Computed values

At the rev-vdW-DF2 level, N substituting for C (next to 3 Nb and 3 V) in V2NbTa2C5 in R-3m (1 in 20) (remark: doubtful: the cells may differ in a second way, such as a distortion that only some of them made, so their differences needn't come from the stated change) shows an electronic DOS in a window of about ±0.4 eV centered on the Fermi energy of 0.384 states/eV per atom.
According to DFT-r2SCAN, a silicon-on-carbon substitution (site 2 of 3) in Zr7C3N4 in Cm (substituted fraction x = 1/9) has an energy of substitution of 3.59 eV.
According to DFT-HSE06, TaSnSe2 in P63/mmc (remark: doubtful) has an electronic DOS in a window of about ±0.4 eV centered on the Fermi energy of 0.336 states/eV per atom.
According to HISS, 2H-YCuO2 in P63/mmc has a calculated VBM–CBM gap of 4.54 eV. As measured, YCuO2 (phase not stated) has an optical gap of 3.5 eV.
At the r²SCAN+D3(BJ)-ATM level, Ta3WTi2C6 in P-1 shows an electronic DOS in a window of about ±0.4 eV centered on the Fermi energy of 0.324 states/eV per atom.
At the r²SCAN+D3(BJ) level, a sulfur-on-nitrogen substitution in pyrite-type GeN2 (substituted fraction x = 1/16) (remark: doubtful: it includes the strain energy of another functional's geometry) shows an energy of substitution of 4.29 eV.
According to DFT-r2SCAN, a (11-20) slab of CoNiAl6 in R3m (6.9 Å thin film) has a surface energy of 1.24 J m-2.
At the optB88-vdW level, a (010) slab of InHBr in C2/m (13.1 Å thin film) shows a calculated VBM–CBM gap of 2.19 eV.
According to DFT-PBEsol, a (010) slab of Ge5S2SeTe2 in Cm (7.9 Å thin film) has a surface energy of 0.27 J m-2.
At the BLYP level, a (11-20) slab of InAu2SbBi2 in R3m (4.7 Å thin film) shows an EA of 3.50 eV.
According to DFT-r2SCAN, Ti4InGa in C2/m has an atomic volume of 17.2 Å³ per atom.
According to MS-B86bl, a 2D sheet of W2S2SeTe in Cm (layer number N = 1) has a me* of 0.41 m_0.
At the HSE06+D3 level, a sheet of Hf3TiS8 in R-3m (3 layers) shows a calculated lowest direct bandgap of 1.470 eV.
At the DFT-r2SCAN level, an antimony-on-germanium substitution in Y5Ge3 in P63/mcm (substituted fraction x = 1/12) shows an energy of substitution of -0.40 eV.
At the DFT-PBEsol level, a film with its surfaces parallel to the (10-10) planes of Mo2GaC (~8 Å thick, outermost Ga replaced by Al) shows a mean nearest-neighbour (NN) spacing of 2.207 Å, a vertical height h between the lowest and highest atoms of 6.670 Å and a substituent–host NN distance in the slab of 2.696 Å.
According to SevenNet-l3i5 (machine-learned potential), a (100) slab of Ta2NbGa2 in P4/mbm (10.3 Å thin film) has a surface energy of 2.41 J m-2.